At the LDA level, Ge2 Si5 Sn1 (#156) shows a N(E) within ~0.4 eV of EF of 0.107 states/eV per atom.